Computed values

Q: What does optB88-vdW give for InZn₂Zr (P4/mmm)?
A: The E_f is -0.30 eV per atom.

Task: estimate the LDA result for Ge₂Hf₂NbTa (Immm).
Answer: E_f -0.66 eV per atom

Q: What does SevenNet-0 (machine-learned potential) give for Ir₂RhSc (P4/mmm)?
A: The E_f is -0.62 eV per atom.

Task: estimate the r²SCAN+SOC result for Au₃MgMo₂ (P4/mmm).
Answer: E_f 0.03 eV per atom

Q: What does r²SCAN give for Li₂S₄SiZn (I4̄)?
A: The E_f is -1.19 eV per atom.

Task: estimate the PET-OMAD-S (machine-learned potential) result for BaCaMg (I4mm).
Answer: E_f -0.02 eV per atom

Q: What does PBEsol give for α-O₂Pb?
A: The E_f is -0.88 eV per atom.
When it is measured, the formation enthalpy is -265.77 kJ/mol (α, orthorhombic, 298 K).

Task: estimate the HSE06 result for Ba₃GaO₅ (I4/mcm).
Answer: E_f -2.24 eV per atom

Q: What does r²SCAN+rVV10 give for MnNi₄Pt (Cmmm) (remark: doubtful: it includes the strain energy of another functional's geometry)?
A: The E_f is -0.22 eV per atom.

Q: What does PBEsol give for In₂S₂Se (I4₁md)?
A: The E_f is -0.51 eV per atom.

Q: What does PBEsol give for AuBa₄Mg₂PtSn₄ (Imm2)?
A: The E_f is -0.61 eV per atom.

Q: What does HSE06 give for Au₂GaInTe₄ (I4̄2m)?
A: The E_f is -0.32 eV per atom.

Task: estimate the PET-MAD-S 1.6 (machine-learned potential) result for vacancy-ordered double perovskite Cl₆Cs₂Pb (Fm3̄m).
Answer: E_f -1.63 eV per atom

Q: What does PBEsol give for NbO₁₀P₂Ta (Amm2)?
A: The E_f is -2.35 eV per atom.

Task: estimate the r²SCAN result for B₂La₂N₂NiRh (P4̄m2).
Answer: E_f -1.16 eV per atom

Q: What does rev-vdW-DF2 give for Ag₂Co₃Sn (C2/m) (remark: doubtful: it includes the strain energy of another functional's geometry)?
A: The E_f is 0.27 eV per atom.